crystal	space group	functional	R(450 nm) [%]	R(550 nm) [%]	R(633 nm) [%]	R(650 nm) [%]
intermetallic Mg2NbRh3	P4/mmm	DFT-r2SCAN	48	52	50	51
neptunium telluride NpTe	Fm-3m	r²SCAN+rVV10	25	33	40	41
hafnium niobium ruthenium boride HfNb2Ru5B2	Cmmm	DFT-r2SCAN	58	56	57	57
intermetallic La2RhPd3In2	P3m1	DFT-r2SCAN	46	43	51	54
V2W3Mo2	C2/m	DFT-r2SCAN	57	56	58	59
platinum bismuth antimonide PtBiSb	P213	DFT-r2SCAN	63	61	61	61
titanium bismuth sulfide Ti2BiS	R3m	DFT-r2SCAN	49	50	58	59
intermetallic Ca3Pt2Sn4	C2/m	DFT-r2SCAN	50	43	48	49
Sc2Si	P-62m	DFT-r2SCAN	47	49	48	47
SrPtSb	P-6m2	r²SCAN+rVV10	41	40	50	51
Ti2TaAl	Cmcm	DFT-r2SCAN	51	53	54	54
intermetallic Sr3Ga4Sn2	C2/m	DFT-r2SCAN	43	50	48	47